Simulation summary

According to r2SCAN, WIr (Pnma) has a bulk modulus B0 of 357 GPa.

At the r2SCAN level, PbO2 (Pnma) shows a bulk modulus B0 of 41 GPa. When PbO2 (Pnma) is measured, the bulk modulus is 225 GPa (PbCl2 type).

According to r²SCAN+rVV10, CoGa2 (P4/mmm) has a bulk modulus B0 of 140 GPa.

At the r²SCAN+rVV10 level, TiSnMoO7 (P2_1/c) shows a bulk modulus B0 of 99 GPa.

At the r²SCAN+U level, NiTi(PO4)2 (Pnnm) shows a bulk modulus B0 of 103 GPa.

At the r²SCAN+rVV10 level, SrCuN (P4/mmm) shows a bulk modulus B0 of 89 GPa.

At the r2SCAN level, TiFe24Zn7 (Cm) shows a bulk modulus B0 of 146 GPa.

According to r2SCAN, tetragonal Cu3SnS4 has a bulk modulus B0 of 81 GPa.